HSE06 gives a pair made of the As vacancy and As-site C in zinc-blende gallium arsenide in F-43m (charge -1, spin 1/2, about C1 symmetry, nucleus: Ga with 3 As at 2.50 to 2.65 Å and 1 Ga at 2.84 Å, 3.51 Å from the atom with the most spin) (remark: this charge is never the stable one; the isotropic part lacks core polarization) a ⁶⁹Ga A-tensor eigenvalue of least magnitude of 191 MHz, a gallium-69 hyperfine parameter along the principal axis of second-strongest coupling of 200 MHz and a largest-magnitude principal value of the ⁶⁹Ga hyperfine tensor of 223 MHz.
HSE06 gives a pair made of Ga-site Fe and Ga-site Cd in alpha-gallium nitride (charge -1, spin 5/2, about Cs symmetry, nucleus: Ga with 4 N at 1.94 to 1.95 Å, 3.19 Å from the atom with the most spin, mean of 2 alike) (remark: the isotropic part lacks core polarization) a ⁶⁹Ga A-tensor eigenvalue of least magnitude of 4.38 MHz, a gallium-69 hyperfine parameter along the principal axis of second-strongest coupling of 5.21 MHz and a largest-magnitude principal value of the ⁶⁹Ga hyperfine tensor of 7.47 MHz.